Relaxed structures from a DFT study of Ru(acac)2(CO)2 adsorbed on Al-terminated RuAl(100)

They can include metastable forms and reference structures, such as a clean host or a free molecule. Learned potentials proposed many of the starting structures, and made any amorphous part.

A slab (Al72C12H14O6Ru55), relaxed in rev-vdW-DF2 with the first 72 atoms held:
159
Lattice="12.6974 0 0 0 12.6974 0 0 0 30" pbc="T T F"
Al 0 0 6
Al 4.233 0 6
Al 8.465 0 6
Al 2.116 2.116 6
Al 6.349 2.116 6
Al 10.581 2.116 6
Al 0 4.233 6
Al 4.233 4.233 6
Al 8.465 4.233 6
Al 2.116 6.349 6
Al 6.349 6.349 6
Al 10.581 6.349 6
Al 0 8.465 6
Al 4.233 8.465 6
Al 8.465 8.465 6
Al 2.116 10.581 6
Al 6.349 10.581 6
Al 10.581 10.581 6
Ru 2.116 0 7.496
Ru 6.349 0 7.496
Ru 10.581 0 7.496
Ru 0 2.116 7.496
Ru 4.233 2.116 7.496
Ru 8.465 2.116 7.496
Ru 2.116 4.233 7.496
Ru 6.349 4.233 7.496
Ru 10.581 4.233 7.496
Ru 0 6.349 7.496
Ru 4.233 6.349 7.496
Ru 8.465 6.349 7.496
Ru 2.116 8.465 7.496
Ru 6.349 8.465 7.496
Ru 10.581 8.465 7.496
Ru 0 10.581 7.496
Ru 4.233 10.581 7.496
Ru 8.465 10.581 7.496
Al 0 0 8.993
Al 4.233 0 8.993
Al 8.465 0 8.993
Al 2.116 2.116 8.993
Al 6.349 2.116 8.993
Al 10.581 2.116 8.993
Al 0 4.233 8.993
Al 4.233 4.233 8.993
Al 8.465 4.233 8.993
Al 2.116 6.349 8.993
Al 6.349 6.349 8.993
Al 10.581 6.349 8.993
Al 0 8.465 8.993
Al 4.233 8.465 8.993
Al 8.465 8.465 8.993
Al 2.116 10.581 8.993
Al 6.349 10.581 8.993
Al 10.581 10.581 8.993
Ru 2.116 0 10.489
Ru 6.349 0 10.489
Ru 10.581 0 10.489
Ru 0 2.116 10.489
Ru 4.233 2.116 10.489
Ru 8.465 2.116 10.489
Ru 2.116 4.233 10.489
Ru 6.349 4.233 10.489
Ru 10.581 4.233 10.489
Ru 0 6.349 10.489
Ru 4.233 6.349 10.489
Ru 8.465 6.349 10.489
Ru 2.116 8.465 10.489
Ru 6.349 8.465 10.489
Ru 10.581 8.465 10.489
Ru 0 10.581 10.489
Ru 4.233 10.581 10.489
Ru 8.465 10.581 10.489
Al 0.007 0.001 11.98
Al 4.225 0.02 11.963
Al 2.119 2.113 11.98
Al 6.342 2.123 11.957
Al 10.588 2.114 11.96
Al 0.003 4.226 11.959
Al 4.232 4.231 11.968
Al 8.465 4.234 11.951
Al 2.12 6.343 11.961
Al 10.58 6.35 11.951
Al 6.345 6.355 11.963
Al 4.242 8.441 11.957
Al 0.001 8.473 11.959
Al 8.461 8.47 11.962
Al 2.085 10.587 11.963
Al 6.363 10.572 11.967
Al 10.575 10.584 11.969
Al 8.481 12.693 11.961
Ru 4.205 10.58 13.408
Ru 10.608 0.003 13.541
Ru 0.025 2.095 13.537
Ru 8.466 2.121 13.523
Ru 2.118 4.214 13.534
Ru 6.353 4.234 13.525
Ru 10.58 4.235 13.525
Ru 12.693 6.348 13.522
Ru 4.234 6.366 13.549
Ru 8.465 6.351 13.528
Ru 2.139 8.479 13.508
Ru 6.335 8.489 13.545
Ru 10.577 8.464 13.526
Ru 0.016 10.604 13.541
Ru 2.128 12.689 13.54
Ru 6.341 12.685 13.478
Ru 4.215 2.087 13.55
Ru 8.434 10.584 13.557
Al 0.022 8.488 14.749
Al 8.456 0.004 14.761
Al 6.331 2.088 14.76
Al 10.603 2.113 14.769
Al 0.005 4.213 14.767
Al 4.235 4.22 14.765
Al 8.461 4.232 14.78
Al 2.114 6.354 14.76
Al 6.347 6.367 14.778
Al 10.583 6.351 14.777
Al 8.447 8.472 14.782
Al 10.583 10.586 14.766
Al 4.24 8.533 14.872
Al 2.137 10.592 14.931
Al 6.254 10.61 14.941
Al 4.249 12.627 14.906
Al 2.119 2.089 14.956
Al 0.044 12.694 14.969
O 4.497 12.128 16.634
O 2.3 10.292 16.712
O 0.133 0.092 16.75
O 2.29 1.998 16.761
C 5.364 10.969 16.825
C 3.243 9.492 17.219
C 4.605 9.745 17.201
H 1.962 7.757 17.343
H 7.022 12.176 17.54
H 5.21 8.986 17.709
C 6.428 11.304 17.865
C 2.698 8.299 17.964
H 7.118 10.457 18.01
C 0.531 12.671 17.98
Ru 3.641 0.949 18.091
C 1.966 2.111 18.104
C 5.001 2.179 18.135
O 5.828 3.002 18.223
H 0.381 10.559 18.152
H 0.809 3.914 18.295
H 2.582 4.159 18.295
H 3.485 7.605 18.289
C 1.774 3.497 18.639
C 1.294 0.933 18.651
H 11.634 11.446 18.701
C 0.039 11.45 18.702
H 5.978 11.552 18.844
H 2.155 8.656 18.855
H 1.286 0.866 19.741
H 1.766 3.486 19.737
H 0.402 11.401 19.736
C 4.131 0.439 19.787
O 4.37 0.165 20.894
